First-principles data

PBEsol+SOC predicts that a thin film exposing the (0001) face of Ba (barium) (thickness ~14 Å, Eu replacing the outermost Ba atoms) has a largest spin moment on one atom of 6.722 μB and a largest orbital moment on one atom, in size of 0.118 μB.
HSE predicts that the point defect Zn$_\text{Ni}$ in CoFeNiO$_4$ (Imma, #74) (1/4 substitution) has a largest spin moment on one atom of 3.951 μB.
rVV10 gives the point defect I$_\text{Te}$ (site 1 of 3) in TiPt$_2$Se$_3$Te$_3$ (P3m1, #156) (1/12 substitution) (remark: doubtful) a largest spin moment on one atom of 0.374 μB.
MS0 gives BaAgNiF$_6$ (C2, #5) a largest spin moment on one atom of 1.391 μB.
DFT-LDA predicts that a sheet of MnC2O6 (R-3) (1 layer) has a largest spin moment on one atom of 2.937 μB.
HSEsol predicts that a thin film exposing the (110) face of TiCo$_2$Si (thickness ~8 Å, Ni replacing the outermost Co atoms) (remark: doubtful) has a largest spin moment on one atom of 1.489 μB.
GGA-PBEsol predicts that Sc$_2$In$_{10}$CN$_{11}$ (P1, #1) has a largest spin moment on one atom of 0.514 μB.
r²SCAN+D3(BJ)-ATM gives the point defect Ag$_\text{Se}$[0] in Ba$_2$Ag$_2$SeTeF$_2$ (P4mm, #99) (32-atom simulation cell) a largest spin moment on one atom of 0.069 μB.